Computed values

At the DFT-PBEsol level, aluminum grain boundary diffusion in fcc iridium at the Σ9 (221)[1-10] symmetric tilt GB (remark: the same calculation in r2SCAN missed its lab check) shows a ΔE_seg (reference: most stable solute site in bulk Ir, negative = segregation favored) of -0.13 eV.